Relaxed structures from a DFT study of an N vacancy near the interface of Al2O3 on Al0.25Ga0.75N(0001)

They can include metastable forms and reference structures, such as a clean host or a free molecule. Learned potentials proposed many of the starting structures, and made any amorphous part.

A periodic cell (Al71Ga56H4N74O79, net moment 1 μB), relaxed in r2SCAN:
284
Lattice="11.4785 0 0 -0.4415 11.47 0 -0.3357 -0.4538 23.5157" pbc="T T T"
N 3.471 0.869 -0.002
N 5.568 3.158 0.036
N 2.53 3.99 0.132
N 10.946 4.785 0.124
N 7.834 5.473 0.086
N 0.788 10.077 0.058
N 0.341 1.677 0.203
N 8.708 2.394 0.164
N 4.706 6.269 0.219
N 6.916 8.577 0.185
N 6.537 0.143 0.295
N 1.728 7.067 0.283
N 10.031 7.83 0.331
N 3.94 9.312 0.252
N 9.106 10.912 0.33
Al 5.162 1.427 0.691
Ga 2.171 2.168 0.721
Ga 7.323 3.701 0.71
Ga 10.46 2.999 0.763
Ga 4.325 4.438 0.785
Ga 1.218 5.24 0.817
Ga 9.563 5.987 0.819
Ga 6.535 6.751 0.788
Al 3.48 7.558 0.849
Ga 2.554 10.606 0.75
Ga 10.948 11.329 0.807
Al 8.275 0.71 0.881
Ga 0.346 8.339 0.853
Ga 8.659 9.082 0.902
Al 5.659 9.82 0.854
N 5.139 1.315 2.611
N 2.137 2.162 2.697
N 10.489 2.965 2.719
N 7.339 3.702 2.739
N 6.519 6.789 2.74
N 3.393 7.539 2.735
N 5.654 9.869 2.739
N 2.531 10.641 2.71
N 8.229 0.68 2.758
N 4.33 4.455 2.76
N 1.241 5.287 2.772
N 9.601 5.999 2.772
N 0.385 8.29 2.795
N 8.718 9.085 2.819
N 10.938 11.366 2.751
Al 6.493 0.16 3.319
Al 3.415 0.904 3.313
Ga 3.86 9.35 3.341
Ga 0.348 1.696 3.355
Ga 8.704 2.474 3.377
Ga 5.585 3.078 3.381
Ga 2.556 3.961 3.363
Ga 10.946 4.739 3.389
Ga 7.817 5.49 3.369
Ga 4.754 6.268 3.357
Al 1.678 7.034 3.379
Ga 10.059 7.798 3.385
Ga 6.947 8.57 3.408
Ga 0.792 10.102 3.396
Ga 9.153 10.89 3.393
N 6.519 0.181 5.22
N 3.37 0.884 5.229
N 0.294 1.742 5.314
N 8.716 2.527 5.338
N 2.626 3.978 5.317
N 7.838 5.593 5.315
N 4.81 6.342 5.308
N 1.668 7.036 5.278
N 10.039 7.854 5.336
N 3.834 9.39 5.293
N 0.818 10.13 5.342
N 9.164 10.862 5.346
N 10.95 4.711 5.35
N 6.991 8.583 5.359
Ga 5.166 1.494 5.76
Ga 8.269 0.705 5.923
Ga 2.098 2.201 5.937
Ga 4.456 4.511 5.919
Ga 9.631 6.042 5.927
Al 6.542 6.832 5.916
Ga 3.429 7.586 5.916
Ga 0.35 8.331 5.939
Al 8.736 9.104 5.931
Ga 5.624 9.879 5.909
Al 2.545 10.631 5.919
Ga 11.386 -0.07 5.959
Al 10.478 2.977 5.955
Ga 7.327 3.827 5.968
Ga 1.26 5.25 5.955
N 5.169 1.493 7.762
N 6.542 6.827 7.804
N 8.759 9.113 7.827
N 2.573 10.621 7.819
N -0.055 -0.039 7.918
N 8.288 0.721 7.881
N 2.06 2.24 7.916
N 10.501 2.915 7.864
N 7.458 3.724 7.918
N 4.277 4.514 7.856
N 1.259 5.235 7.93
N 9.629 6.028 7.87
N 3.438 7.635 7.869
N 0.356 8.327 7.889
N 5.584 9.893 7.856
Ga 5.639 3.253 8.443
Ga 4.768 6.32 8.422
Ga 6.967 8.641 8.441
Ga 6.493 0.222 8.464
Ga 3.413 0.945 8.475
Al 0.336 1.699 8.54
Al 8.758 2.458 8.473
Al 2.577 3.979 8.478
Ga 10.914 4.73 8.509
Ga 7.853 5.552 8.485
Ga 1.685 7.063 8.509
Ga 10.066 7.81 8.51
Al 3.859 9.392 8.467
Ga 0.814 10.11 8.534
Ga 9.196 10.899 8.5
N 4.774 6.292 10.34
N 6.454 0.221 10.433
N 8.784 2.471 10.358
N 5.609 3.279 10.38
N 2.659 3.989 10.39
N 7.819 5.552 10.43
N 6.942 8.713 10.376
N 3.858 9.425 10.363
N 9.217 10.896 10.448
N 3.379 0.903 10.456
N 0.31 1.692 10.492
N 10.881 4.705 10.482
N 1.698 7.039 10.484
N 10.067 7.772 10.458
N 0.855 10.058 10.5
Ga 7.413 3.726 10.918
Ga 1.241 5.208 10.892
Ga 5.127 1.524 11.025
Al 10.466 2.937 11.049
Al 4.388 4.572 10.985
Ga 6.508 6.88 10.963
Ga 3.499 7.611 10.976
Ga 8.752 9.12 11.004
Al 5.597 9.925 10.98
Ga 8.272 0.69 11.059
Ga 2.093 2.237 11.057
Ga 0.346 8.269 11.146
Al 2.559 10.615 11.101
Ga -0.056 -0.173 11.183
Ga 9.549 6.021 11.18
H 8.261 0.669 12.594
O 4.746 4.77 12.749
O 1.169 4.995 12.722
O 6.606 7.351 12.729
O 5.343 9.918 12.723
O 4.742 2.025 12.848
O 7.344 3.375 12.753
O 3.878 7.489 12.779
O 9.074 8.966 12.827
O 10.414 2.979 12.875
O 2.597 10.8 12.898
O 1.878 2.427 12.984
O 9.01 6.111 13.012
O 0.239 7.881 13.049
O -0.24 10.732 12.989
Al 5.698 3.392 13.626
Al 8.165 7.651 13.56
Al 0.523 3.566 13.67
Al 5.329 8.3 13.694
Al 8.767 2.855 13.751
Al 3.994 6.04 13.8
Al 0.841 6.377 13.785
Al 4.173 10.743 13.826
Al 10.581 9.197 13.948
Al 3.325 2.17 13.984
Al 1.147 11.163 14.184
O 8.695 1.28 14.617
O -0.358 5.355 14.6
O 2.411 6.174 14.654
O 5.552 0.403 14.818
O 4.15 3.541 14.841
Al 9.339 5.703 14.798
O 6.971 8.566 14.759
O 5.107 6.779 14.917
O 4.247 9.312 14.861
O 3.104 0.693 14.994
O 9.603 7.601 14.99
O 0.444 0.808 15.057
O 6.693 2.913 15.086
O 9.034 3.952 15.059
O 0.756 9.656 15.121
O 9.483 10.195 15.121
Al 10.172 0.449 15.256
Al 7.051 1.088 15.438
O 0.868 3.357 15.404
O 7.527 5.85 15.527
Al 8.01 9.547 15.849
Al 6.514 7.236 16.011
Al 7.502 4.137 16.184
Al -0.111 4.742 16.334
Al 4.516 0.756 16.356
Al 2.358 6.353 16.423
O 7.273 11.014 16.414
Al 0.557 1.93 16.554
Al 4.35 3.866 16.584
Al 4.033 9.032 16.551
O 2.519 8.103 16.731
O 10.312 1.283 16.78
O 9.75 5.691 16.823
Al 0.992 9.115 16.773
O 0.742 6.146 16.881
Al 9.65 7.472 16.909
O 6.153 1.342 17.042
O 7.99 8.171 16.985
O 3.815 2.269 17.13
O 5.931 4.421 17.228
O 5.312 7.949 17.222
O 3.268 5.116 17.29
O 10.809 8.777 17.3
O 3.952 10.661 17.297
O -0.204 3.41 17.553
O 8.489 3.7 17.669
Al 7.161 0.29 17.939
O 1.513 1.319 17.991
Al 9.612 2.382 17.955
O 1.569 9.804 18.364
Al 9.076 5.245 18.561
O 8.486 1.108 18.658
Al 3.263 2.231 18.81
O 9.721 7.119 18.87
Al 5.063 7.574 18.941
Al 5.887 4.539 19.05
Al 10.268 9.201 18.976
Al 1.513 -0.089 19.098
O 5.897 10.702 19.091
O 2.102 3.589 19.209
Al 2.921 5.217 19.246
O 8.673 10.016 19.213
Al 4.079 10.565 19.215
O -0.641 10.918 19.176
Al 0.275 3.363 19.339
O 4.645 5.911 19.303
O 3.739 8.723 19.265
O 1.682 6.558 19.362
O 3.394 0.523 19.473
O 10.558 2.058 19.485
O 4.786 3.183 19.529
O 10.639 4.84 19.498
Al 1.941 8.362 19.526
Al 9.842 0.388 19.57
O 7.523 5.114 19.578
Al -0.186 6.57 19.698
Al 7.099 9.594 19.723
O 6.49 7.999 19.807
O 0.115 8.426 19.954
O 1.57 -0.355 21.013
O 6.705 1.983 21.22
O 0.542 3.522 21.225
O 3.035 5.031 21.179
O 3.975 10.519 21.19
O 9.284 0.519 21.298
O 2.04 8.578 21.347
O 3.394 2.197 21.428
Al 5.216 2.841 21.414
O 5.784 4.665 21.429
Al 3.168 0.367 21.539
O 8.927 3.755 21.48
Al 7.579 5.029 21.518
O 10.812 6.28 21.464
O 7.221 9.663 21.496
O 8.008 6.823 21.612
O 4.813 7.541 21.602
O 10.005 9.182 21.619
Al 0.462 9.505 21.625
Al 10.586 4.456 21.722
Al 8.321 2.028 21.779
Al 2.233 3.548 21.763
Al 6.615 7.976 21.755
Al 4.459 5.796 21.865
Al 3.662 8.909 21.902
Al 9.617 7.445 22.02
Al 8.734 10.382 22.027
H -0.006 1.203 22.696
H 6.249 -0.342 22.786
H 1.355 6.631 22.778

A periodic cell (Al71Ga56H4N74O79, net moment 1 μB), relaxed in r2SCAN:
284
Lattice="11.4785 0 0 -0.4415 11.47 0 -0.3357 -0.4538 23.5157" pbc="T T T"
N 3.483 0.882 0.01
N 2.519 3.996 0.117
N 10.938 4.787 0.118
N 7.841 5.502 0.061
N 0.79 10.089 0.063
N 0.355 1.679 0.211
N 8.723 2.391 0.16
N 4.703 6.298 0.203
N 6.916 8.586 0.192
N 6.536 0.141 0.325
N 1.729 7.076 0.286
N 10.033 7.847 0.325
N 3.946 9.328 0.259
N 9.106 10.924 0.342
N 5.596 3.16 0.572
Ga 2.178 2.175 0.747
Ga 7.421 3.742 0.726
Al 5.154 1.375 0.772
Ga 10.476 2.998 0.775
Ga 4.266 4.514 0.795
Ga 1.205 5.25 0.823
Ga 9.571 6.008 0.824
Ga 6.535 6.762 0.802
Ga 2.551 10.613 0.77
Ga 10.949 11.336 0.827
Al 8.273 0.716 0.91
Al 3.478 7.578 0.864
Ga 0.347 8.349 0.862
Ga 8.661 9.091 0.918
Al 5.663 9.821 0.886
N 5.132 1.301 2.715
N 2.147 2.161 2.711
N 10.505 2.965 2.723
N 7.452 3.749 2.744
N 6.518 6.793 2.748
N 3.396 7.551 2.746
N 2.533 10.649 2.723
N 8.22 0.689 2.784
Ga 5.624 3.171 2.782
N 4.266 4.524 2.771
N 1.234 5.293 2.769
N 9.615 6.017 2.769
N 0.389 8.297 2.798
N 8.717 9.09 2.83
N 5.655 9.884 2.769
N 10.936 11.366 2.765
Al 6.49 0.172 3.397
Al 3.405 0.902 3.38
Ga 0.355 1.694 3.377
Ga 8.731 2.473 3.417
Ga 2.535 3.963 3.398
Ga 10.945 4.745 3.403
Ga 7.841 5.524 3.409
Ga 4.753 6.283 3.407
Al 1.68 7.035 3.39
Ga 10.067 7.807 3.403
Ga 6.945 8.575 3.432
Ga 3.858 9.355 3.371
Ga 0.794 10.104 3.416
Ga 9.148 10.893 3.417
N 6.479 0.231 5.282
N 3.324 0.837 5.268
N 0.283 1.725 5.329
N 2.585 3.953 5.33
N 7.866 5.618 5.335
N 4.817 6.265 5.341
N 1.67 7.023 5.285
N 10.043 7.856 5.347
N 3.832 9.363 5.318
N 8.739 2.51 5.36
N 10.947 4.706 5.359
N 6.976 8.583 5.377
N 0.805 10.111 5.357
N 9.147 10.854 5.364
Ga 5.083 1.549 5.885
Ga 7.313 3.815 5.93
Ga 4.505 4.311 5.879
Ga 9.641 6.041 5.946
Al 6.538 6.813 5.932
Ga 3.445 7.536 5.93
Al 8.729 9.094 5.947
Ga 5.612 9.895 5.936
Al 2.531 10.597 5.948
Ga 11.376 -0.084 5.973
Ga 8.254 0.707 5.955
Ga 2.085 2.178 5.959
Al 10.482 2.969 5.971
Ga 1.262 5.236 5.966
Ga 0.352 8.316 5.953
N 4.299 4.466 7.839
N 6.547 6.807 7.817
N 8.759 9.095 7.843
N 2.568 10.588 7.846
N -0.056 -0.058 7.932
N 8.289 0.704 7.91
N 5.163 1.436 7.875
N 2.06 2.213 7.939
N 10.508 2.901 7.879
N 7.46 3.703 7.913
N 1.269 5.214 7.942
N 9.639 6.012 7.886
N 3.443 7.606 7.881
N 0.358 8.306 7.902
N 5.587 9.869 7.881
Ga 4.771 6.273 8.403
Ga 6.501 0.189 8.506
Ga 3.403 0.909 8.515
Al 8.758 2.447 8.477
Ga 5.65 3.219 8.464
Al 2.596 3.954 8.472
Ga 10.924 4.715 8.517
Ga 7.856 5.523 8.48
Ga 1.691 7.042 8.515
Ga 10.067 7.793 8.52
Ga 6.967 8.614 8.451
Al 3.861 9.363 8.481
Ga 0.809 10.087 8.547
Ga 9.195 10.883 8.512
Al 0.337 1.681 8.551
N 4.776 6.271 10.331
N 8.792 2.457 10.366
N 5.621 3.26 10.402
N 2.668 3.971 10.393
N 7.826 5.537 10.432
N 6.946 8.691 10.388
N 3.861 9.403 10.378
N 6.472 0.195 10.477
N 3.377 0.879 10.492
N 0.313 1.673 10.504
N 10.89 4.692 10.492
N 1.701 7.022 10.493
N 10.071 7.76 10.467
N 0.854 10.04 10.514
N 9.221 10.879 10.461
Ga 7.423 3.712 10.917
Ga 1.252 5.19 10.891
Ga 5.136 1.502 11.028
Al 10.473 2.924 11.048
Al 4.397 4.556 10.98
Ga 6.508 6.857 10.959
Ga 3.505 7.585 10.974
Ga 8.752 9.104 11.008
Al 5.602 9.899 10.993
Ga 8.287 0.678 11.076
Ga 2.096 2.22 11.058
Ga 0.35 8.253 11.148
Al 2.559 10.589 11.112
Ga -0.055 -0.189 11.191
Ga 9.554 6.008 11.173
H 8.318 0.689 12.612
O 4.765 4.766 12.739
O 1.185 4.986 12.729
O 6.594 7.327 12.733
O 5.34 9.891 12.735
O 7.362 3.371 12.758
O 3.871 7.462 12.785
O 9.064 8.958 12.835
O 4.754 2.014 12.856
O 10.431 2.971 12.879
O 2.591 10.769 12.91
O 1.881 2.414 12.99
O 9.019 6.115 13.009
O -0.247 10.724 13.004
O 0.243 7.879 13.056
Al 5.709 3.391 13.603
Al 8.15 7.639 13.553
Al 8.789 2.848 13.738
Al 0.539 3.554 13.663
Al 5.316 8.278 13.693
Al 3.995 6.012 13.804
Al 0.852 6.377 13.778
Al 4.171 10.724 13.824
Al 3.334 2.165 13.974
Al 10.572 9.182 13.95
Al 1.147 11.149 14.182
O 8.702 1.289 14.635
O -0.348 5.37 14.609
O 2.411 6.171 14.666
O 5.565 0.382 14.811
O 4.136 3.57 14.808
Al 9.354 5.714 14.779
O 6.964 8.559 14.758
O 5.101 6.761 14.928
O 4.237 9.297 14.867
O 3.114 0.682 14.981
O 9.047 3.956 15.046
O 9.621 7.609 14.994
O 0.446 0.801 15.067
O 6.682 2.914 15.083
O 0.762 9.655 15.137
O 9.479 10.189 15.129
Al 10.172 0.439 15.26
Al 7.053 1.093 15.43
O 0.859 3.356 15.405
O 7.549 5.867 15.492
Al 8.001 9.543 15.844
Al 6.513 7.23 16.003
Al 7.521 4.151 16.141
Al 4.525 0.742 16.324
Al -0.114 4.745 16.332
Al 2.353 6.354 16.429
O 7.273 11.015 16.415
Al 0.539 1.932 16.538
Al 4.353 3.878 16.541
Al 4.027 9.03 16.554
O 10.309 1.271 16.792
O 9.749 5.699 16.828
O 2.512 8.102 16.756
Al 0.993 9.126 16.786
O 0.747 6.128 16.913
Al 9.655 7.484 16.9
O 6.145 1.343 17.035
O 3.804 2.271 17.048
O 7.991 8.168 16.983
O 5.935 4.482 17.143
O 5.316 7.958 17.221
O 3.27 5.108 17.288
O 10.813 8.785 17.316
O 3.944 10.667 17.296
O -0.215 3.407 17.551
O 8.475 3.71 17.658
Al 7.158 0.294 17.929
Al 9.601 2.39 17.95
O 1.523 1.316 17.981
O 1.572 9.821 18.379
Al 9.073 5.261 18.55
O 8.467 1.127 18.664
Al 3.132 2.194 18.659
Al 5.896 4.62 18.929
O 9.72 7.132 18.877
Al 5.066 7.607 18.942
Al 10.259 9.2 18.991
Al 1.505 -0.09 19.126
O 5.89 10.724 19.095
O 2.089 3.582 19.191
Al 2.926 5.217 19.224
O 8.665 10.034 19.203
Al 4.071 10.585 19.21
O -0.644 10.924 19.202
Al 0.255 3.38 19.341
O 4.652 5.938 19.281
O 3.739 8.743 19.267
O 4.79 3.24 19.361
O 1.688 6.561 19.372
O 3.397 0.568 19.472
O 10.555 2.06 19.482
O 10.626 4.847 19.496
Al 1.944 8.367 19.534
Al 9.827 0.395 19.569
O 7.502 5.136 19.558
Al -0.186 6.577 19.7
Al 7.095 9.619 19.733
O 6.492 8.023 19.808
O 0.119 8.433 19.963
O 1.591 -0.324 21.027
Al 5.194 2.882 21.072
O 3.051 5.026 21.148
O 0.549 3.535 21.217
O 3.979 10.538 21.184
O 9.251 0.53 21.291
O 6.639 1.991 21.29
O 5.756 4.624 21.44
O 2.047 8.599 21.351
O 3.502 2.246 21.463
O 8.904 3.754 21.463
Al 7.563 5.037 21.518
O 10.802 6.281 21.462
O 7.218 9.68 21.505
Al 3.203 0.394 21.559
O 8 6.833 21.6
O 4.814 7.549 21.594
O 10.001 9.199 21.613
Al 0.468 9.524 21.636
Al 10.575 4.456 21.725
Al 8.292 2.032 21.788
Al 2.246 3.559 21.761
Al 6.615 7.993 21.764
Al 4.457 5.804 21.859
Al 3.669 8.926 21.911
Al 9.612 7.456 22.016
Al 8.73 10.397 22.042
H 0.012 1.204 22.705
H 6.23 -0.331 22.816
H 1.357 6.643 22.781

A periodic cell (Al71Ga56H4N74O79, charge -4, net moment 1 μB), relaxed in r2SCAN:
284
Lattice="11.4785 0 0 -0.4415 11.47 0 -0.3357 -0.4538 23.5157" pbc="T T T"
N 7.835 5.482 0.04
N 0.79 10.073 0.05
N 8.719 2.379 0.124
N 2.519 3.984 0.105
N 10.944 4.784 0.128
N 6.556 0.126 0.235
N 0.345 1.667 0.188
N 4.708 6.274 0.192
N 6.914 8.573 0.177
N 1.734 7.067 0.28
N 10.033 7.828 0.327
N 3.947 9.31 0.252
N 9.113 10.903 0.321
Al 5.167 1.401 0.648
Ga 2.176 2.16 0.729
Ga 7.337 3.698 0.695
Ga 10.465 2.986 0.771
Ga 4.321 4.433 0.776
Ga 1.221 5.238 0.833
Ga 9.552 5.981 0.839
Ga 6.532 6.742 0.804
Ga 2.561 10.613 0.77
Ga 10.952 11.328 0.825
Al 8.274 0.704 0.876
Al 3.486 7.551 0.868
Ga 0.35 8.337 0.871
Ga 8.657 9.078 0.919
Al 5.664 9.827 0.869
N 5.128 1.237 2.492
N 7.382 3.695 2.645
N 8.231 0.669 2.735
N 2.149 2.155 2.678
N 10.512 2.955 2.704
N 4.312 4.449 2.697
N 6.509 6.765 2.746
N 3.392 7.529 2.743
N 5.661 9.855 2.74
N 2.529 10.633 2.707
N 1.226 5.294 2.763
N 9.582 5.992 2.778
N 0.376 8.288 2.802
N 8.709 9.073 2.825
N 10.936 11.358 2.757
Al 6.476 0.181 3.35
Al 3.458 0.914 3.343
Ga 0.373 1.691 3.377
Ga 8.71 2.463 3.385
Ga 5.602 3.016 3.394
Ga 2.559 3.957 3.376
Ga 10.936 4.728 3.401
Ga 7.792 5.436 3.397
Ga 4.74 6.214 3.391
Al 1.674 7.029 3.394
Ga 10.048 7.784 3.407
Ga 6.932 8.549 3.436
Ga 3.866 9.348 3.359
Ga 0.802 10.105 3.418
Ga 9.14 10.887 3.414
N 6.554 0.16 5.213
N 3.366 0.884 5.207
N 0.34 1.713 5.327
N 8.905 2.433 5.309
N 2.423 4.009 5.302
N 7.77 5.471 5.346
N 4.766 6.254 5.341
N 1.649 7.045 5.288
N 3.836 9.371 5.303
N 10.891 4.715 5.357
N 10.017 7.819 5.353
N 6.974 8.52 5.38
N 0.827 10.114 5.358
N 9.181 10.816 5.358
Ga 5.401 2.154 5.665
Ga 8.26 0.696 5.905
Ga 2.161 2.185 5.918
Ga 9.55 5.996 5.932
Al 6.5 6.749 5.93
Ga 3.435 7.561 5.921
Ga 0.335 8.33 5.944
Al 8.715 9.075 5.934
Ga 5.626 9.92 5.902
Al 2.58 10.674 5.905
Ga -0.084 -0.079 5.953
Al 10.546 2.947 5.959
Ga 7.366 3.568 5.996
Ga 4.295 4.338 5.963
Ga 1.179 5.271 5.965
N 6.529 6.82 7.829
N 8.752 9.109 7.839
N 2.575 10.631 7.823
N -0.051 -0.038 7.928
N 8.304 0.725 7.893
N 5.182 1.506 7.858
N 2.067 2.252 7.936
N 10.522 2.913 7.886
N 9.622 6.038 7.885
N 3.425 7.656 7.887
N 0.35 8.334 7.904
N 5.586 9.896 7.87
N 7.519 3.742 8.032
N 4.224 4.571 7.969
N 1.231 5.248 7.958
Ga 6.488 0.25 8.442
Ga 3.451 0.967 8.446
Ga 5.642 3.282 8.396
Ga 4.745 6.334 8.441
Ga 6.952 8.638 8.431
Al 0.357 1.701 8.533
Al 8.776 2.454 8.5
Al 2.557 3.991 8.508
Ga 10.898 4.731 8.515
Ga 7.852 5.552 8.502
Ga 1.681 7.066 8.513
Ga 10.061 7.812 8.506
Al 3.859 9.411 8.46
Ga 0.827 10.12 8.52
Ga 9.193 10.904 8.485
N 8.8 2.454 10.401
N 5.612 3.303 10.402
N 2.639 3.992 10.435
N 4.772 6.322 10.378
N 6.941 8.718 10.387
N 3.858 9.438 10.376
N 9.225 10.891 10.45
N 6.474 0.219 10.458
N 3.38 0.904 10.478
N 0.314 1.692 10.505
N 10.87 4.705 10.507
N 7.819 5.574 10.466
N 1.694 7.041 10.511
N 10.068 7.776 10.471
N 0.861 10.064 10.509
Ga 7.416 3.728 10.888
Ga 1.227 5.21 10.903
Ga 5.139 1.537 10.979
Ga 2.101 2.228 11.045
Al 4.385 4.585 10.969
Ga 6.507 6.892 10.966
Ga 3.493 7.627 10.982
Ga 8.75 9.122 10.988
Al 5.601 9.937 10.973
Ga 8.279 0.677 11.07
Al 10.472 2.933 11.054
Ga 0.346 8.279 11.14
Al 2.562 10.63 11.098
Ga -0.053 -0.168 11.166
Ga 9.546 6.026 11.187
H 8.297 0.641 12.61
O 6.589 7.356 12.748
O 5.344 9.913 12.73
O 7.354 3.39 12.76
O 4.729 4.776 12.763
O 1.141 4.981 12.75
O 3.857 7.504 12.804
O 9.059 8.982 12.833
O 4.759 2.021 12.861
O 10.428 2.969 12.897
O 2.595 10.805 12.917
O 1.889 2.402 13.005
O 8.996 6.13 13.041
O -0.246 10.738 12.998
O 0.224 7.895 13.076
Al 5.702 3.401 13.602
Al 8.15 7.667 13.555
Al 8.774 2.873 13.741
Al 0.552 3.515 13.654
Al 5.313 8.302 13.691
Al 3.979 6.045 13.802
Al 0.821 6.38 13.785
Al 4.179 10.744 13.818
Al 10.571 9.214 13.929
Al 3.35 2.165 13.979
Al 1.147 11.178 14.175
O 8.685 1.306 14.631
O -0.381 5.425 14.649
O 2.393 6.174 14.664
O 5.544 0.4 14.829
Al 9.319 5.727 14.808
O 6.955 8.574 14.77
O 4.142 3.54 14.857
O 5.09 6.781 14.931
O 4.24 9.32 14.868
O 3.097 0.711 15.018
O 0.436 0.832 15.039
O 9.562 7.629 15.015
O 6.672 2.923 15.097
O 9.022 3.969 15.062
O 0.762 9.689 15.137
O 9.478 10.211 15.12
Al 10.167 0.464 15.236
Al 7.039 1.104 15.436
O 0.845 3.375 15.401
O 7.508 5.856 15.558
Al 8.009 9.549 15.844
Al 6.497 7.246 16.014
Al 7.488 4.14 16.191
Al -0.128 4.751 16.334
Al 4.499 0.761 16.361
Al 2.344 6.345 16.429
O 7.265 11.017 16.405
Al 0.55 1.935 16.544
Al 4.353 3.861 16.594
Al 4.018 9.031 16.553
O 2.502 8.099 16.726
O 10.305 1.277 16.771
O 9.732 5.71 16.839
Al 0.986 9.129 16.774
O 0.747 6.114 16.94
Al 9.629 7.49 16.918
O 6.146 1.341 17.047
O 7.971 8.19 17.001
O 3.813 2.271 17.157
O 5.301 7.954 17.223
O 5.93 4.412 17.252
O 3.275 5.12 17.287
O 10.806 8.781 17.299
O 3.95 10.661 17.295
O -0.222 3.403 17.539
O 8.488 3.697 17.665
Al 7.16 0.285 17.931
Al 9.612 2.382 17.944
O 1.488 1.303 17.966
O 1.569 9.807 18.358
O 8.486 1.106 18.64
Al 9.071 5.25 18.556
Al 3.294 2.247 18.853
O 9.717 7.152 18.875
Al 5.059 7.579 18.945
Al 10.26 9.186 18.989
Al 1.506 -0.087 19.084
Al 5.89 4.549 19.084
O 5.897 10.699 19.084
O 2.093 3.593 19.178
Al 2.921 5.218 19.243
O 3.734 8.726 19.236
O 8.665 10.019 19.178
Al 4.076 10.563 19.214
O -0.647 10.909 19.161
Al 0.266 3.377 19.328
O 4.641 5.918 19.289
O 3.391 0.518 19.446
O 10.645 4.862 19.446
O 1.695 6.563 19.371
O 10.558 2.057 19.473
O 4.788 3.19 19.531
Al 1.945 8.367 19.528
Al 9.84 0.382 19.554
O 7.535 5.131 19.567
Al -0.182 6.572 19.687
Al 7.103 9.589 19.714
O 6.495 7.998 19.79
O 0.127 8.422 19.944
O 1.564 -0.361 20.984
O 6.726 2.009 21.16
O 0.536 3.547 21.197
O 3.045 5.021 21.158
O 3.968 10.515 21.161
O 9.28 0.508 21.27
O 2.05 8.587 21.339
O 3.368 2.194 21.366
Al 5.23 2.841 21.442
O 5.791 4.683 21.377
O 10.807 6.274 21.446
Al 3.153 0.364 21.534
O 8.942 3.763 21.452
Al 7.591 5.042 21.533
O 7.232 9.661 21.479
O 8.016 6.84 21.587
O 4.811 7.551 21.569
O 10.005 9.18 21.585
Al 0.468 9.507 21.637
Al 8.33 2.031 21.765
Al 2.225 3.548 21.762
Al 10.588 4.458 21.762
Al 6.618 7.979 21.768
Al 4.46 5.803 21.859
Al 3.666 8.916 21.921
Al 9.622 7.446 22.025
Al 8.741 10.382 22.031
H 6.297 -0.386 22.732
H -0.002 1.183 22.682
H 1.364 6.635 22.775
N 3.126 0.407 23.463
N 5.231 2.701 23.479
